DFT results

DFT-r2SCAN predicts that Mg$_{8}$Zr (I4/mmm) has a plasma energy ħω_p of 3.63 eV, a √⟨v_F²⟩ of 4.29 ×10⁵ m/s, a product of resistivity and mean free path of 19.1 ×10⁻¹⁶ Ω m², a smallest intraband plasma frequency of 3.04 eV, a largest principal value of ω$_{p}$ of 4.59 eV and a ρ$_{0λ}$ along the best axis of 14.8 ×10⁻¹⁶ Ω m².

DFT-r2SCAN predicts that V$_{6}$MoRh$_{5}$ (P2/m) has a plasma energy ħω_p of 2.06 eV, a √⟨v_F²⟩ of 1.78 ×10⁵ m/s, a product of resistivity and mean free path of 23.6 ×10⁻¹⁶ Ω m², a smallest intraband plasma frequency of 1.74 eV, a largest principal value of ω$_{p}$ of 2.28 eV and a ρ$_{0λ}$ along the best axis of 19.7 ×10⁻¹⁶ Ω m².

DFT-r2SCAN predicts that TaIr3Ga2 (P4/mmm) has a plasma energy ħω_p of 6.00 eV, a √⟨v_F²⟩ of 8.70 ×10⁵ m/s, a product of resistivity and mean free path of 12.3 ×10⁻¹⁶ Ω m², a smallest intraband plasma frequency of 5.93 eV, a largest principal value of ω$_{p}$ of 6.04 eV and a ρ$_{0λ}$ along the best axis of 11.5 ×10⁻¹⁶ Ω m².

DFT-r2SCAN predicts that AcPt$_{2}$Pb (Pmma) has a plasma energy ħω_p of 3.97 eV, a √⟨v_F²⟩ of 6.44 ×10⁵ m/s, a product of resistivity and mean free path of 21.6 ×10⁻¹⁶ Ω m², a smallest intraband plasma frequency of 2.59 eV, a largest principal value of ω$_{p}$ of 4.89 eV and a ρ$_{0λ}$ along the best axis of 15.5 ×10⁻¹⁶ Ω m².

DFT-r2SCAN predicts that Au$_{5}$Zn (Cmmm) has a plasma energy ħω_p of 7.62 eV, a √⟨v_F²⟩ of 11.4 ×10⁵ m/s, a product of resistivity and mean free path of 10.1 ×10⁻¹⁶ Ω m², a smallest intraband plasma frequency of 7.31 eV, a largest principal value of ω$_{p}$ of 8.18 eV and a ρ$_{0λ}$ along the best axis of 9.11 ×10⁻¹⁶ Ω m².

DFT-r2SCAN gives Ti6NiP2 (P-62m) a plasma energy ħω_p of 3.08 eV, a √⟨v_F²⟩ of 2.55 ×10⁵ m/s, a product of resistivity and mean free path of 13.7 ×10⁻¹⁶ Ω m², a smallest intraband plasma frequency of 1.98 eV, a largest principal value of ω$_{p}$ of 4.55 eV and a ρ$_{0λ}$ along the best axis of 6.49 ×10⁻¹⁶ Ω m².

DFT-r2SCAN predicts that RuRh$_{2}$Zn (P4/mmm) has a plasma energy ħω_p of 5.83 eV, a √⟨v_F²⟩ of 5.60 ×10⁵ m/s, a product of resistivity and mean free path of 8.56 ×10⁻¹⁶ Ω m², a smallest intraband plasma frequency of 4.60 eV, a largest principal value of ω$_{p}$ of 6.35 eV and a ρ$_{0λ}$ along the best axis of 7.34 ×10⁻¹⁶ Ω m².

DFT-r2SCAN predicts that Y2Al2Ge2C (I4/mmm) has a plasma energy ħω_p of 2.57 eV, a √⟨v_F²⟩ of 6.51 ×10⁵ m/s, a product of resistivity and mean free path of 50.3 ×10⁻¹⁶ Ω m², a smallest intraband plasma frequency of 2.29 eV, a largest principal value of ω$_{p}$ of 2.70 eV and a ρ$_{0λ}$ along the best axis of 46.0 ×10⁻¹⁶ Ω m².

DFT-r2SCAN gives PdPt4S8 (R-3m) a plasma energy ħω_p of 2.65 eV, a √⟨v_F²⟩ of 6.72 ×10⁵ m/s, a product of resistivity and mean free path of 48.9 ×10⁻¹⁶ Ω m², a smallest intraband plasma frequency of 1.89 eV, a largest principal value of ω$_{p}$ of 2.96 eV and a ρ$_{0λ}$ along the best axis of 40.0 ×10⁻¹⁶ Ω m².

DFT-r2SCAN gives Sc$_{4}$Zn$_{3}$Sn (R$\bar{3}$m) a plasma energy ħω_p of 2.57 eV, a √⟨v_F²⟩ of 2.65 ×10⁵ m/s, a product of resistivity and mean free path of 22.6 ×10⁻¹⁶ Ω m², a smallest intraband plasma frequency of 2.04 eV, a largest principal value of ω$_{p}$ of 2.80 eV and a ρ$_{0λ}$ along the best axis of 19.6 ×10⁻¹⁶ Ω m².

DFT-r2SCAN predicts that GdY$_{3}$Au$_{4}$ (Pm) has a plasma energy ħω_p of 2.30 eV, a √⟨v_F²⟩ of 2.56 ×10⁵ m/s, a product of resistivity and mean free path of 26.6 ×10⁻¹⁶ Ω m², a smallest intraband plasma frequency of 2.15 eV, a largest principal value of ω$_{p}$ of 2.48 eV and a ρ$_{0λ}$ along the best axis of 22.3 ×10⁻¹⁶ Ω m².

DFT-r2SCAN gives CaSc$_{3}$Se$_{4}$ (P4/mmm) a plasma energy ħω_p of 4.26 eV, a √⟨v_F²⟩ of 5.28 ×10⁵ m/s, a product of resistivity and mean free path of 15.3 ×10⁻¹⁶ Ω m², a smallest intraband plasma frequency of 2.41 eV, a largest principal value of ω$_{p}$ of 4.93 eV and a ρ$_{0λ}$ along the best axis of 11.9 ×10⁻¹⁶ Ω m².